DFT results

[HSE] Li2TbSbS4 (P2/m, monoclinic) (remark: 4f levels left out): calculated direct band gap = 2.43 eV, calculated band-gap energy (incl. SOC) = 1.94 eV, calculated minimum direct band gap with spin-orbit coupling = 2.38 eV
[r²SCAN] VPd15Sn4 (P4/mmm, tetragonal), Mössbauer signal from 119Sn nuclei: average isomer shift relative to CaSnO3 or SnO2 = 1.70 mm/s
[r²SCAN] CaScBO4 (P2_1/m, monoclinic): nearest-neighbour B–O distance = 1.48 angstrom, nearest-neighbour Sc–O distance = 2.09 angstrom, nearest-neighbour Ca–O distance = 2.33 angstrom
[r²SCAN+rVV10] hafnium trisulfide (Cmcm, orthorhombic) (remark: elastically unstable): single-crystal elastic constant C11 = 118 GPa, single-crystal elastic constant C12 = 7.6 GPa, single-crystal elastic constant C13 = 22.8 GPa, single-crystal elastic constant C22 = 49.7 GPa, single-crystal elastic constant C23 = 16.4 GPa, single-crystal elastic constant C33 = 165 GPa
[r²SCAN] Ba6PtAg (P-31c, trigonal): atomic volume = 53 Å³/atom
[r²SCAN] LaHfCo6B4 (Pmmm, orthorhombic): plasma energy ħω_p = 2.52 eV, Fermi-surface rms average of v_F = 3.58 ×10⁵ m/s, product of resistivity and mean free path = 30.9 ×10⁻¹⁶ Ω m², minimum unscreened plasma frequency = 1.09 eV, ω_p,max = 3.94 eV, ρλ product along the best axis = 13.3 ×10⁻¹⁶ Ω m²
[r²SCAN] Ti5InGa2 (I4/mcm): Ga 4s orbital occupancy per atom = 1.2, band center ε_4s − E_F of occupied Ga states = -6.58 eV, Ga 4p orbital occupancy per atom = 2.6, band center ε_4p − E_F of occupied Ga states = -2.38 eV
[r²SCAN] CeCo2P2 (I4/mmm, tetragonal): nearest-neighbour Co–P distance = 2.25 angstrom, nearest-neighbour Ce–P distance = 3.02 angstrom